Computed values

1. YScRuAg (P4mm), (110) surface, 7.0 Å film: HSE12s+SOC (remark: doubtful: it includes the strain energy of another functional's geometry) surface energy per unit area 1.4 J/m2
2. B$_{4}$PAsSb$_{2}$ (R3m), (11-20) facet, slab thickness = 5.2 Å: DFT (LDA) (remark: doubtful: it includes the strain energy of another functional's geometry) surface energy per unit area 1.5 J/m2
3. Mg4Zn3 (P63/m), (0001) surface, 11.5 Å film: optPBE-vdW (remark: doubtful: it includes the strain energy of another functional's geometry) surface energy per unit area 0.6 J/m2
4. Sc$_{3}$BiTe$_{2}$ (Immm), (001) facet, slab thickness = 18.6 Å: DFT (LDA) (remark: doubtful: it includes the strain energy of another functional's geometry) surface energy per unit area 0.9 J/m2